{"formula": "GaN", "case": "Ru-on-Ga substitution (RuGa), charge +2, spin 1/2, about Cs symmetry, nucleus: Ga with 4 N at 1.92 to 2.05 Å, 3.24 Å from the atom with the most spin, mean of 2 alike", "xc": "PBEsol on HSE06 geometries", "⁶⁹Ga quadrupole coupling constant [MHz]": 30.8, "spin-up minus spin-down electron count in the atom's Voronoi cell [electrons]": 0.012}
{"formula": "monoclinic Ga₂O₃", "case": "S-on-O substitution (SO), charge +1, spin 1/2, on the O site with 3 Ga at a mean 1.91 Å, about C1 symmetry, nucleus: Ga with 4 O at 1.82 to 1.87 Å, 2.98 Å from the atom with the most spin", "xc": "HSE06 hybrid DFT", "remark": "this charge is never the stable one", "⁶⁹Ga quadrupole coupling constant [MHz]": 15.6, "asymmetry of the EFG tensor": 0.77, "spin-up minus spin-down electron count in the atom's Voronoi cell [electrons]": -0.004, "local s-channel spin population (PAW-sphere projection) [electrons]": -0.002, "PAW-sphere p spin population of the atom [electrons]": -0.004, "d-orbital spin population in the atom's PAW sphere [electrons]": -0.001}